DFT results

We ran HSE on Be2NH in Pna21 and found that its theoretical E_gap is 4.79 eV. When SrGa2Se4 in I422 is calculated with r²SCAN+rVV10, the theoretical E_gap is 2.17 eV. We ran HSE on CuAlS2 (copper aluminum sulfide) in Cmmm and found that its theoretical E_gap is 2.78 eV. In the lab, CuAlS2 (chalcopyrite) shows a band gap of 3.5 eV (approximate). When Na2CN2 (sodium cyanamide) in C2/m is calculated with HSE, the theoretical E_gap is 4.26 eV. We ran HSE on CdV2O4 in I41/a and found that its theoretical E_gap is 2.80 eV. When Sc2BeGeSi in Cmmm is calculated with r²SCAN, the theoretical E_gap is 0.00 eV. We ran r²SCAN+rVV10 on EuCl2 (europium dichloride) in P-62m and found that its theoretical E_gap is 0.48 eV. We ran HSE on Cs2Au2SeS in Amm2 and found that its theoretical E_gap is 2.69 eV. We ran r²SCAN0 on KAlSi2O6 in I41 and found that its theoretical E_gap is 7.87 eV. When NaNi3O6 in Cm is calculated with r²SCAN+U, the theoretical E_gap is 0.77 eV. When BaZnSiS4 in I222 is calculated with HSE, the theoretical E_gap is 3.95 eV. When Bi4OSe2 in R-3m is calculated with HSE, the theoretical E_gap is 0.00 eV. When PbCuO2Br in Cmcm is calculated with r²SCANh, the theoretical E_gap is 1.47 eV. When Mg3CrS4 in Pm-3m is calculated with GGA-PBE, the theoretical E_gap is 0.00 eV. When NaBiMgIrO6 in R3 is calculated with r²SCAN, the theoretical E_gap is 0.23 eV. We ran HSE on NaMoBr4 in I41md and found that its theoretical E_gap is 2.54 eV. We ran r²SCAN+rVV10 on cubic caesium antimonide and found that its theoretical E_gap is 1.33 eV. Experimentally, Cs3Sb (Fm-3m) has a band gap of 1.6 eV (DO3). We ran DD-r²SCANH with spin-orbit coupling on BaBeSiO4 in Cm and found that its theoretical E_gap is 8.18 eV. When Cs3Na2Cl5 in P4/mmm is calculated with HSE, the theoretical E_gap is 5.84 eV. When Bi2GaAlO6 in R3 is calculated with HSE, the theoretical E_gap is 4.16 eV. When PdTl2Pb5 in I4/m is calculated with r²SCAN, the theoretical E_gap is 0.00 eV. When KHoW2O8 in C2/c is calculated with HSE (remark: 4f levels left out), the theoretical E_gap is 5.21 eV. When Ba3P14 in P-1 (start: r²SCAN) is calculated with GW (G0W0@r²SCAN), the theoretical E_gap is 2.93 eV. When MnNiIrAl in F-43m is calculated with r²SCAN, the theoretical E_gap is 0.00 eV. When Na2PtO2 in Immm is calculated with HSE, the theoretical E_gap is 3.33 eV. We ran r²SCAN on Li4(SO4)S in Ima2 and found that its theoretical E_gap is 4.79 eV. When Na2Ba2OTe2 in P4/nmm is calculated with HSE, the theoretical E_gap is 2.75 eV. When BaBiO2I in Cmcm is calculated with HSE, the theoretical E_gap is 3.95 eV. We ran r²SCAN on SrCaIrH5 in P4/nmm and found that its theoretical E_gap is 0.76 eV. We ran r²SCAN+rVV10 on Sr(OH)2 (strontium dihydroxide) in Cm and found that its theoretical E_gap is 4.49 eV. When K3VSnAs4 in P21 is calculated with HSE, the theoretical E_gap is 1.09 eV. When BaY2PdO5 in P4/mbm is calculated with HSE, the theoretical E_gap is 3.90 eV.